Simulation summary

HISS run on monoclinic HfO2 [P21/c], C on O's site next to Sn on Hf's site, on the O site with 4 Hf neighbours at a mean 2.20 Å, net spin 2 μB at charge 0 and 1 μB at charge -1, in a metastable form at charge 0 (remark: one charge is never the lowest (negative U); from an extrapolated curve; such barriers missed their lab check, and real ones can be far lower) finished: classical electron-capture energy barrier from the crossing of the configuration-coordinate curves, initial charge 0 = 1.17 eV
HISS run on wurtzite GaN, sulfur dopant on a nitrogen site neighboring interstitial hydrogen, net spin 1 μB at charge +1 and 0 μB at charge 0, in a metastable form at charge +1 (remark: one charge is never the lowest (negative U); the pair isn't bound at some charges; such barriers missed their lab check, and real ones can be far lower) finished: classical electron-capture energy barrier from the crossing of the configuration-coordinate curves, initial charge +1 = 0.24 eV, Marcus barrier for electron capture in charge state +1 = 0.42 eV, classical barrier to hole trapping by the defect in charge state 0, from configuration-coordinate curves = 0.22 eV, hole capture barrier from Marcus theory (initial charge state 0) = 0.06 eV